Calculated properties

rev-vdW-DF2 predicts that SnGe4STe4 (R3m) (+1.5% biaxial strain in the (11-20) plane) has an E(ε) − E(0) of 2.700 meV per atom and an avg. in-plane stress (+ = tension) of 1.099 GPa.
rigid-ion Morse (force field) gives Zn₂MgO₃ (P3m1) (+1.5% equibiaxial strain in (101̄0), other strain components zero) an E(ε) − E(0) of 4.677 meV per atom and an avg. in-plane stress (+ = tension) of 4.093 GPa.
PBEsol gives diindium trioxide (C2/m) (uniaxial strain ∥ [001]: -1%) an E(ε) − E(0) of 0.619 meV per atom and a uniaxial stress (+ tensile, − compressive) of -1.244 GPa.
MACE-MPA-0 (machine-learned potential) gives SnZrSr₂O₆ (I4/m) (biaxially strained by +1.5% in the (100) plane) an E(ε) − E(0) of 5.423 meV per atom and an avg. in-plane stress (+ = tension) of 4.023 GPa.
PET-MAD-S 1.6 (machine-learned potential) predicts that Pd₂CsF₅ (Imma) (biaxially strained by +0.75% in the (001) plane) has an E(ε) − E(0) of 0.401 meV per atom and an avg. in-plane stress (+ = tension) of 0.496 GPa.
PET-OMAD-S+D3(BJ) (machine-learned potential) gives ordered AlSb₀.₂₅As₀.₇₅ (P4̄3m) (biaxially strained by +1.5% in the (001) plane) an E(ε) − E(0) of 3.076 meV per atom and an avg. in-plane stress (+ = tension) of 1.357 GPa.
PBE predicts that rutile germanium(IV) oxide (-4.5% axial strain along [001] at fixed cross-section) has an E(ε) − E(0) of 35.03 meV per atom and a uniaxial stress (+ tensile, − compressive) of -27.01 GPa.
PET-OMAD-S (machine-learned potential) predicts that cubic perovskite rubidium trifluorozincate (Pm3̄m) (+2% equibiaxial strain in (110), other strain components zero) has an E(ε) − E(0) of 5.855 meV per atom and an avg. in-plane stress (+ = tension) of 3.222 GPa.
LDA gives Zn₂BaAs₂ (Pnma) (uniaxial strain ∥ [100]: -3%) an E(ε) − E(0) of 4.706 meV per atom and a uniaxial stress (+ tensile, − compressive) of -2.185 GPa.
Stillinger-Weber (force field) gives a free-standing 2D crystal of MoW₂S₆ (uniaxial Δa/a_0 = +1.2%, with a the shortest lattice vector) an E(ε) − E(0) of 1.430 meV per atom and a uniaxial membrane stress (negative in compression) of 1.342 N/m.
MACE-MPA-0+D3(BJ) (machine-learned potential) predicts that Sb₂SSeTe (R3m) (biaxially strained by +0.75% in the (0001) plane) has an E(ε) − E(0) of 0.582 meV per atom and an avg. in-plane stress (+ = tension) of 0.462 GPa.
PBEsol predicts that willemite-II trisilicon tetranitride (+2% equibiaxial strain in (001), other strain components zero) has an E(ε) − E(0) of 13.17 meV per atom and an avg. in-plane stress (+ = tension) of 10.84 GPa.
PBEsol gives 2H-copper indium oxide (-3% equibiaxial strain in (0001), other strain components zero) an E(ε) − E(0) of 22.81 meV per atom and an avg. in-plane stress (+ = tension) of -8.839 GPa.
PBEsol gives Mg5ZnO6 (C2/m) (+1.2% biaxial strain in the (001) plane) an E(ε) − E(0) of 2.419 meV per atom and an avg. in-plane stress (+ = tension) of 3.602 GPa.
PET-OMAD-S (machine-learned potential) predicts that MoTiBa₂O₆ (P4/mmm) (biaxially strained by -1.5% in the (001) plane) has an E(ε) − E(0) of 6.789 meV per atom and an avg. in-plane stress (+ = tension) of -5.867 GPa.
PET-OMat-S (machine-learned potential) predicts that Ru₂YP₂ (I4/mmm) (uniaxial strain ∥ [001]: -1%) has an E(ε) − E(0) of 1.103 meV per atom and a uniaxial stress (+ tensile, − compressive) of -2.218 GPa.
GFN1-xTB (tight binding) gives indium mononitride (biaxially strained by +2% in the (101̄0) plane) an E(ε) − E(0) of 5.408 meV per atom and an avg. in-plane stress (+ = tension) of 2.450 GPa.
PBE predicts that strontium titanium trioxide (Amm2) (+3% axial strain along [001] at fixed cross-section) has an E(ε) − E(0) of 5.799 meV per atom and a uniaxial stress (+ tensile, − compressive) of 4.984 GPa.
PBEsol gives SnSi3 (R3m) (+0.5% uniaxial strain along [11-20]) an E(ε) − E(0) of 0.217 meV per atom and a uniaxial stress (+ tensile, − compressive) of 0.592 GPa.
rigid-ion Morse (force field) gives MgZn3O4 (P3m1) (+1% biaxial strain in the (11-20) plane) an E(ε) − E(0) of 1.110 meV per atom and an avg. in-plane stress (+ = tension) of 1.562 GPa.
Tersoff (force field) predicts that Ge5Si3 (Cm) (-1.5% biaxial strain in the (001) plane) has an E(ε) − E(0) of 5.506 meV per atom and an avg. in-plane stress (+ = tension) of -2.769 GPa.
PBE gives Al6N5P (Cm) (-1% biaxial strain in the (001) plane) an E(ε) − E(0) of 2.364 meV per atom and an avg. in-plane stress (+ = tension) of -3.098 GPa.
PBEsol predicts that Pb₇SeTe₆ (C2/m) (biaxially strained by +0.8% in the (001) plane) has an E(ε) − E(0) of 0.977 meV per atom and an avg. in-plane stress (+ = tension) of 0.602 GPa.
PET-OMat-S (machine-learned potential) gives TiZrBa₂O₆ (P4/mmm) (biaxially strained by +0.75% in the (001) plane) an E(ε) − E(0) of 1.489 meV per atom and an avg. in-plane stress (+ = tension) of 2.244 GPa.
MACE-MPA-0 (machine-learned potential) predicts that AlSc₅N₆ (C2/m) (uniaxial strain ∥ [100]: -1%) has an E(ε) − E(0) of 1.258 meV per atom and a uniaxial stress (+ tensile, − compressive) of -3.692 GPa.
PBEsol predicts that InKClBr (P4mm) (biaxially strained by +1% in the (100) plane) has an E(ε) − E(0) of 0.523 meV per atom and an avg. in-plane stress (+ = tension) of 0.488 GPa.
rev-vdW-DF2 predicts that Sn₃S₂Se (C2/m) (uniaxial strain ∥ [001]: +2%) has an E(ε) − E(0) of 1.758 meV per atom and a uniaxial stress (+ tensile, − compressive) of 1.155 GPa.
MEAM (force field) predicts that Co₂Fe₂Mn (Fmmm) (biaxially strained by +2.25% in the (001) plane) (remark: doubtful: it relaxed to a cell whose proportions differ from the given one's by over 8%) has an E(ε) − E(0) of 9.506 meV per atom and an avg. in-plane stress (+ = tension) of 5.622 GPa.
PET-MAD-S 1.6+D3(BJ) (machine-learned potential) predicts that InAl2GaS6 (R3) (+3.6% biaxial strain in the (11-20) plane) has an E(ε) − E(0) of 23.58 meV per atom and an avg. in-plane stress (+ = tension) of 5.328 GPa.
rigid-ion Morse (force field) predicts that MgZnSn2O6 (R3) (-2% biaxial strain in the (0001) plane) has an E(ε) − E(0) of 10.11 meV per atom and an avg. in-plane stress (+ = tension) of -7.311 GPa.
MACE-MPA-0 (machine-learned potential) predicts that ordered Ge₀.₂₅Si₀.₇₅O₂ (C2) (biaxially strained by -0.8% in the (100) plane) has an E(ε) − E(0) of 0.265 meV per atom and an avg. in-plane stress (+ = tension) of -0.341 GPa.
PBE gives SnGe₂Te₃ (P3̄m1) (biaxially strained by +1% in the (0001) plane) an E(ε) − E(0) of 1.429 meV per atom and an avg. in-plane stress (+ = tension) of 0.790 GPa.